{"compound": "Ga6AlAs7", "space_group": "R3", "system": "light: sun, lifetime: 1, gap: HSE06, bands: semilocal", "method": "HSE06, with r2SCAN's spin-orbit correction", "calculated cell absorber Eg [eV]": 1.47}